| Compound | Case | Theory | Remark | Energy above the polar orthorhombic phase (Pca2_1) [meV per formula unit] |
|---|---|---|---|---|
| antipolar orthorhombic (Pbca) ZrO2 with Ba on 3.12% of the cation sites and Ta on 6.25% of the cation sites | stress-free, one quasi-random Zr29Ta2BaO64 cell | r2SCAN+rVV10 | not checked against measurements | -15.3 |